DFT-r2SCAN run on Zn4Ba2Ge3Si (P-4m2, No. 115) finished: barium 5d density of states at the Fermi energy per eV per barium atom = 0.21, zinc 3d density of states at the Fermi energy per eV per zinc atom = 0.015, germanium 4s density of states at the Fermi energy per eV per germanium atom = 0.024, germanium 4p density of states at the Fermi energy per eV per germanium atom = 0.46, silicon 3p density of states at the Fermi energy per eV per silicon atom = 0.41
DFT-r2SCAN run on Zn2RhGe2 (C2/m, No. 12) finished: Im ε_inter at ħω = 0.5 eV = 49, Im ε_inter at ħω = 0.75 eV = 44, Im ε_inter at ħω = 1 eV = 49, Im ε_inter at ħω = 1.25 eV = 42, Im ε_inter at ħω = 1.5 eV = 34, Im ε_inter at ħω = 2 eV = 26
DFT-r2SCAN run on Al3CuCo2Zr3 (P-62m, No. 189) finished: absorption cross section per unit volume of a small sphere in water from 400 to 700 nm = 12 μm²/μm³, absorption cross section per unit volume of a small sphere in water from 700 to 1350 nm = 3.1 μm²/μm³
r2SCAN+rVV10 run on NpK5S6 (C2/m, No. 12) finished: electron density-of-states effective mass = 34 m_e, effective conduction band density of states (300 K) = 5e+21 cm^-3, gap to the next-higher conduction band = 0.39 eV, mh* = 4.8 m_e, density of states effective mass of holes = 6.7 m_e, effective density of states in the valence band at 300 K = 4.3e+20 cm^-3
r2SCAN+rVV10 run on MoW2Te2Se2S2 (P3m1, No. 156) finished: average Bader volume per W atom = 14.7 Å^3, average Bader volume per Mo atom = 13.9 Å^3, average Bader volume per Te atom = 28.8 Å^3, average Bader volume per Se atom = 24.3 Å^3, average Bader volume per S atom = 23.8 Å^3
DFT-r2SCAN run on TaSr2O4 (I4/mmm, No. 139) finished: calculated band gap with SOC = 0.00 eV
DFT-r2SCAN run on Y2BaF8 (I-42m, No. 121) finished: calculated lowest direct bandgap = 7.90 eV
DFT-r2SCAN run on AlZnY (C2/m, No. 12) finished: zz component of the Al electric-field-gradient tensor in its principal axis system = 1.77 ×10²¹ V/m², asymmetry parameter of the electric field gradient at Al = 0.13, magnitude of e²qQ/h at the Al site = 6.29 MHz, highest Al NQR frequency = 1.88 MHz